monoclinic Dy$_{2}$O$_{2}$(SO$_{4}$) (space group C2/c), holes
functional: HSE06
thermoelectric power (TEP) at 600 K with doping of 1e+18 per cubic centimetre: 826 uV/K
thermoelectric power (TEP) at 600 K with doping of 1e+19 per cubic centimetre: 628 uV/K
thermoelectric power (TEP) at 600 K with doping of 1e+20 per cubic centimetre: 429 uV/K
thermoelectric power (TEP) at 600 K with doping of 1e+21 per cubic centimetre: 230 uV/K

trigonal LuCuS$_{2}$ (space group P3m1), mobile electrons
functional: HSE06 + SOC
thermoelectric power (TEP) at 600 K with doping of 1e+18 per cubic centimetre: -714 uV/K
thermoelectric power (TEP) at 600 K with doping of 1e+19 per cubic centimetre: -516 uV/K
thermoelectric power (TEP) at 600 K with doping of 1e+20 per cubic centimetre: -321 uV/K
thermoelectric power (TEP) at 600 K with doping of 1e+21 per cubic centimetre: -142 uV/K

hexagonal Tm$_{2}$NiAs$_{2}$ (space group P6$_{3}$/mmc), holes
functional: r²SCAN + SOC
remark: The undoped crystal's own electrons and holes change the coefficient by 10 μV/K or more up to 10²¹ per cm³ at 300 K, up to 10²¹ at 600 K and up to 10²¹ at 900 K, and the second set's often at heavier doping and lower temperature too. Those values, of which some even have their sign reversed, hang on the overlap, and on giving electrons and holes the same relaxation time. r2SCAN can close a real gap. In the DFT code and without spin-orbit coupling, HSE06 gives these bands no gap
thermoelectric power (TEP) at 600 K with doping of 1e+18 per cubic centimetre: -19 uV/K
thermoelectric power (TEP) at 600 K with doping of 1e+19 per cubic centimetre: -19 uV/K
thermoelectric power (TEP) at 600 K with doping of 1e+20 per cubic centimetre: -18 uV/K
thermoelectric power (TEP) at 600 K with doping of 1e+21 per cubic centimetre: -3 uV/K

Mg2ZnWN4 (space group I-42m), electrons
functional: r²SCAN + SOC
thermoelectric power (TEP) at 600 K with doping of 1e+18 per cubic centimetre: -555 uV/K
thermoelectric power (TEP) at 600 K with doping of 1e+19 per cubic centimetre: -358 uV/K
thermoelectric power (TEP) at 600 K with doping of 1e+20 per cubic centimetre: -171 uV/K
thermoelectric power (TEP) at 600 K with doping of 1e+21 per cubic centimetre: -47 uV/K